Simulation summary

HSE06 predicts that a (11-20) slab of AsMnRh [P6_3mc, hexagonal] (4.0-Å-thick slab) has a work function of 4.29 eV.

optPBE-vdW gives SiSbTe3 [R-3] an energy of formation of -0.12 eV/atom.